DFT results

transition-state theory on r2SCAN+rVV10 predicts that the reaction O-AlMe(OH)* + H2O → O-Al(OH)2* + CH4 (co-reactant's ligand exchange; following O-H* + AlMe3 → O-AlMe2* + CH4 and then O-AlMe2* + H2O → O-AlMe(OH)* + CH4; the grafted Al is bonded to one O and one OH of the surface) on α-cristobalite SiO2(101) surface with 4.9 single silanol groups/nm² (simulation box cross-sectional area: 1.63 nm2) (remark: this method missed its lab check on barriers) has a log10 of the rate constant of crossing the barrier in s⁻¹ (from the adsorbed state, 400 °C) of 3.7.
transition-state theory on rev-vdW-DF2//r2SCAN+rVV10 predicts that the etch step (*Si)SiF3 → *SiF + SiF2(g) (SiF2 leaving; once the site has reacted with 2 HF) on (110) surface of silicon with every outermost atom terminated by a single hydrogen atom (simulation box with 1.25 nm² in-plane area) (remark: r2SCAN+rVV10 missed its lab check on barriers; a lower path may exist) has a log10 of the rate constant of crossing the barrier in s⁻¹ (25 °C) of -11.6, a log10 of the rate constant of crossing the barrier in s⁻¹ (250 °C) of -0.8 and a log10 of the rate constant of crossing the barrier in s⁻¹ (600 °C) of 5.0.